DFT results

compound	symmetry	functional	remark	result
NiPdZn5	P4/mmm	DFT (r2SCAN)	doubtful	lattice constant a 4.120 Å; lattice constant c 5.859 Å
orthorhombic Hg₄MgSeTe₄	Imm2, no. 44	DFT (r2SCAN)	-	lattice constant a 4.585 Å; lattice constant b 4.595 Å; lattice constant c 31.98 Å; density 6.980 g/cm³; mean distance to the nearest neighbour 2.774 Å; shortest distance from Hg to its first shell of neighbours 2.735 Å